Computed values

Task: estimate the GGA-PBEsol result for Ta3VO10 [Pm] (at 5 GPa).
Answer: hole effective mass (harmonic mean over directions) 2.641 m_0

Q: What does GGA-PBE give for Ag6GeCrS8 [Pm] (remark: doubtful: the gap is so narrow that the bands may be inverted)?
A: The hole effective mass (harmonic mean over directions) is 0.723 m_0.

Task: estimate the GGA-PBEsol result for In7P6As [R3m] (remark: doubtful: the gap is so narrow that the bands may be inverted).
Answer: hole effective mass (harmonic mean over directions) 0.095 m_0

Task: estimate the r²SCAN result for SnGe3TeSe3 [Pm].
Answer: hole effective mass (harmonic mean over directions) 0.396 m_0

Q: What does BLYP give for LaScTa2O8 (lanthanum scandium tantalum oxide) [Cm] (-2% [100] uniaxial strain) (remark: doubtful)?
A: The hole effective mass (harmonic mean over directions) is 3.594 m_0.

Q: What does GLLB-SC give for a 2D sheet of bismuth trisulfide (-2% in-plane biaxial strain)?
A: The hole effective mass (harmonic mean over directions) is 0.570 m_0.

Task: estimate the rVV10 result for PbSnO2 (lead tin oxide) [Cmc2_1] (at 1.5 GPa) (remark: doubtful).
Answer: hole effective mass (harmonic mean over directions) 1.793 m_0

Q: What does GGA-PBE give for LuGaYN3 (lutetium gallium yttrium nitride) [Imm2] (at 3 GPa)?
A: The hole effective mass (harmonic mean over directions) is 0.513 m_0.